Task: estimate the DD-PBE0 on HSE06 geometries result for the $\mathrm{Zr_{Ga}}$ defect in gallium phosphide (charge -1, spin 1, about Td symmetry, nucleus: P with 4 Ga at 2.35 to 2.37 Å, 4.53 Å from the atom with the most spin, mean of 12 alike) (remark: a mean over unlike nuclei or directions; the isotropic part lacks core polarization).
Answer: ³¹P isotropic hyperfine interaction a$_{iso}$ -1.44 MHz and b(³¹P) (A∥ = a + 2b) 0.59 MHz

Task: estimate the RPBE//rev-vdW-DF2 result for N$_{2}$H$_{4}$* → NH$_{2}$NH* + H* on Mo(110) precovered with 3.6 PF$_{3}$/nm² (surface cell area 1.12 nm²) (remark: the barrier may be too high, as the path starts above the reactants' lowest state).
Answer: energy barrier for the surface reaction from the adsorbed initial state 0.91 eV, reverse barrier referenced to the products adsorbed separately 1.97 eV and change in transition-state energy from the clean surface, with both energies relative to the gas -0.22 eV

Task: estimate the r2SCAN+rVV10 result for rhodium (100) surface, bare before adsorption, with 13.9 × 10¹⁴ Br atoms/cm² adsorbed (1.15 nm² surface cell) (remark: a rebuilt layer, which a real surface needn't reach; its electronic state is in doubt).
Answer: pre-modification mean Bader charge of surface Rh that becomes bonded to 2 added Br -0.04 e, post-modification mean Bader charge of surface Rh bound to 2 added Br 0.16 e, mean Rh–Rh back-bond length before modification, for back bonds that stay intact, surface Rh bonded to 2 of the added Br 2.644 angstrom and mean d(Rh–Rh) of intact back bonds, post-modification, surface Rh with 2 added Br 2.645 angstrom

Q: What does r2SCAN ΔSCF on r2SCAN+rVV10 geometries give for a surface Co atom (bonded to 9 Co, and to 3 C of the adsorbate; level with the adsorbate-free surface's top heavy atom) beside intact adsorbed Mo(C6H6)2 on bare Co(0001) (coverage 1.19 per nm²) (remark: its lab check passed, but had no case like this; partly dissociated, with a bond stretched by over 18%; its calibration, in a metal, may not carry over; about the mean of a spin-split line)?
A: The Co 2p3/2 binding energy (referenced to the Fermi level, calibrated to one measured line) is 778.46 eV.

Q: What does DFT-r2SCAN give for the $\mathrm{N_{As}}$-$\mathrm{V_{Ga}}$ complex in gallium arsenide (charge -1, C3v symmetry, local vibrational mode: the 2nd highest of 2) (remark: the ground state's spin is unsure; the cell may be too small)?
A: The harmonic wavenumber shift Δν for ¹⁵N-for-¹⁴N substitution at the defect's nitrogen atom is -5.3 cm^-1.

Task: estimate the r2SCAN with a full core hole result for an O atom (neighbours Ga at 1.93 Å (which has 4 O), In at 2.14 Å (4 O), Ga at 2.22 Å (5 O), In at 2.24 Å (5 O)) in amorphous In-Ga-O with In:Ga = 3:1 (sample 7, generated by quenching, no defect introduced, smeared by 1 eV, energy axis anchored to the peak position measured for ZnO) (remark: such values missed their lab check; a learned potential made the glass).
Answer: photon energy at which the O K-edge absorption cross section first reaches 0.25 Mb 532.20 eV, absorption-weighted mean photon energy ⟨E⟩ at the O K edge from 528 to 548 eV 538.22 eV, energy position of peak 1 of 3 in the O K-edge X-ray absorption near-edge structure 534.4 eV, position of the 2nd of 3 oxygen K-edge absorption peaks 536.9 eV and hν at O K-edge XAS peak 3 of 3 539.1 eV

Task: estimate the rev-vdW-DF2 result for the reaction Ir(hfac)(CO)2(g) + O2(g) → Ir(s) + CF3CHO(g) + 3/2 CF2O(g) + 7/2 CO(g) (hfac: hexafluoroacetylacetonate) (remark: this method missed its lab check, putting depositions too far uphill).
Answer: ΔE$_{el}$ for the reaction -0.45 eV, ΔG$_{rxn}$ (200 °C, each gas at 1 bar) -3.93 eV, ΔG$_{rxn}$ (300 °C, each gas at 1 bar) -4.59 eV and ΔG$_{rxn}$ (400 °C, each gas at 1 bar) -5.25 eV

Q: What does r2SCAN+rVV10 give for the etch step (*O)SiF3 + CH2F2(g) → *OCH2F + SiF4(g) (CH2F2 breaking the last Si-O back bond; once the site has reacted with 1 HF) on α-quartz SiO2(0001) with 9.7 geminal silanols per nm² (1.44 nm² cell)?
A: The energy of the highest occupied state of the initial slab, referenced to vacuum is -8.18 eV, the energy of the lowest unoccupied state of the initial slab, referenced to vacuum is -1.93 eV, the position of the slab's highest occupied electronic level after the step and loss of any gaseous product (vacuum level set to zero) is -8.03 eV and the lowest unoccupied orbital energy ε$_{LUMO}$ of the slab relative to E$_{vac}$ (post-step, any volatile product removed) is -1.74 eV.